Simulation summary

DFT (PBEsol) predicts that the (101̄0) hcp yttrium surface [P6₃/mmc] (6.2 Å thick film) has a mean distance to the nearest neighbour of 3.345 Å, a distance between the film's outermost nuclei of 3.997 Å and a shortest distance between two atoms of 3.299 Å.
rVV10 gives a 2D form of rhombohedral lead(II) bromide (PbBr₂) [R3̄m] (thickness of 3 layers) a mean distance to the nearest neighbour of 3.083 Å, a height between the outermost atoms of 15.92 Å and a mean spacing of the layers of 6.252 Å.
DFT (PBEsol) gives the (010) orthorhombic Ca₂AgGe surface [Amm2] (5.8 Å thick film) a mean distance to the nearest neighbour of 2.853 Å, a distance between the film's outermost nuclei of 3.720 Å and a shortest distance between two atoms of 2.643 Å.
DFT (PBE) predicts that the (010) MnP-type zirconium monotelluride surface [Pnma] (7.6 Å thick film) has a mean distance to the nearest neighbour of 2.826 Å, a distance between the film's outermost nuclei of 6.295 Å and a shortest distance between two atoms of 2.793 Å.
DFT-LDA gives the (010) monoclinic CdHg₂Zn₂Te₅ surface [Cm] (6.6 Å thick film) a mean distance to the nearest neighbour of 2.637 Å, a distance between the film's outermost nuclei of 4.986 Å and a shortest distance between two atoms of 2.543 Å.
rev-vdW-DF2 gives a sheet of CaCl2 [R-3m] (1 layer) a mean distance to the nearest neighbour of 2.743 Å, a height between the outermost atoms of 2.833 Å and a lattice constant a of 4.069 Å.
DFT (PBE) gives the (110) surface of zinc-blende CdTe [F-43m] (11.7 Å film) a mean distance to the nearest neighbour of 2.827 Å, a distance between the film's outermost nuclei of 9.781 Å and a shortest distance between two atoms of 2.804 Å.
DFT-LDA gives the (100) surface of theta-Al2Cu [I4/mcm] (8.9 Å film) a mean distance to the nearest neighbour of 2.439 Å, a distance between the film's outermost nuclei of 7.351 Å and a shortest distance between two atoms of 2.373 Å.
PBE+D3(BJ) gives a sheet of In2GaSe2S [Cm] (2 layers) a mean distance to the nearest neighbour of 2.531 Å, a height between the outermost atoms of 13.44 Å and a mean spacing of the layers of 8.153 Å.
DFT (PBEsol) predicts that the (001) lacunar spinel V₄GaS₈ surface [F4̄3m] (9.6 Å thick film) has a mean distance to the nearest neighbour of 2.274 Å, a distance between the film's outermost nuclei of 7.511 Å and a shortest distance between two atoms of 2.200 Å.
DFT (r2SCAN) predicts that the (100) tetragonal ThPt₂Si₂ surface [P4/nmm] (8.5 Å thick film) has a mean distance to the nearest neighbour of 2.545 Å, a distance between the film's outermost nuclei of 6.660 Å and a shortest distance between two atoms of 2.381 Å.
DFT (PBE) gives the (110) tetragonal Ru₂PtCoAl₂ surface [P4mm] (8.2 Å thick film) a mean distance to the nearest neighbour of 2.480 Å, a distance between the film's outermost nuclei of 6.535 Å and a shortest distance between two atoms of 2.405 Å.